DFT results

Within rVV10, Hf on the Bi site (site 1 of 3) in Bi₃InSe₆ (bismuth indium selenide) (Cm) (1/9 substitution) (remark: doubtful: the moment doesn't fit the electron count, so bands are partly filled on this k-mesh) is found to have a net spin moment of the cell of 0.777 μB and a largest spin moment on one atom of 0.065 μB.

MgVCo2 (P4/mmm) was studied in DFT-PBEsol, where its bulk modulus equals 141 GPa.

Within DFT (LDA), the (100) facet of intermetallic LaRhPdGa₂ (P4/nmm) (t_film = 8.7 Å) is found to have a work function of 4.07 eV.

A neutral missing Ge atom (next to 2 Ge and 8 Ti) in Ti₄WGe₃ (titanium tungsten germanide) (C2/c) (32-atom host supercell) was studied in DFT-r2SCAN, where its density of states within about 0.4 eV of the Fermi level equals 0.801 states/eV per atom.

The (010) facet of Y₆AsSe₅ (C2/m) (t_film = 18.1 Å) was studied in DFT-HSE06, where its density of states within about 0.2 eV of the Fermi level equals 0.382 states/eV per atom.

In on the Al site in intermetallic CoPt₂Al (I4/mmm) (1/8 substitution) was studied in DFT-r2SCAN, where its density of states within about 0.4 eV of the Fermi level equals 0.313 states/eV per atom, its spin polarisation near the Fermi level equals -24.87 %, its net spin moment of the cell equals 17.37 μB and its largest spin moment on one atom equals 2.038 μB.

Au on the Ti site in 1T-TiS₂ (1/9 substitution) was studied in r²SCAN+D3(BJ), where its substitution energy equals 5.98 eV.

Within DFT-r2SCAN, Ga on the In site in intermetallic Hf₃Rh₂In₃ (P31m) (1/18 substitution) is found to have a density of states within about 0.4 eV of the Fermi level of 0.414 states/eV per atom.

Within MS0, the (100) facet of Fr₂SnI₄ (francium tin iodide) (I4/mmm) (t_film = 12.3 Å) is found to have a theoretical smallest direct gap of 1.353 eV.

Within DFT-PBEsol, In on the Ti site in TiSnS₂Se₂ (Imm2) (1/6 substitution) is found to have a density of states within about 0.4 eV of the Fermi level of 0.310 states/eV per atom.

The (110) facet of intermetallic Fe₆Co (I4/mmm) (t_film = 7.9 Å) was studied in DFT-r2SCAN, where its magnetic moment equals 2.63 μB per atom.

Within DFT-HSE06, a neutral missing In atom (site 2 of 4) in In₄Al₃AsSb₆ (Cm) (42-atom host supercell) is found to have a theoretical widest gap near the Fermi level of 0.564 eV and a theoretical gap between filled and empty levels of 0.000 eV.